crystal; space group; method; unsigned quadrupole coupling constant (QCC) of Cr [MHz]; highest Cr NQR frequency [MHz]
HfCr2Al5; I4/mmm; DFT-r2SCAN; 15.6; 7.78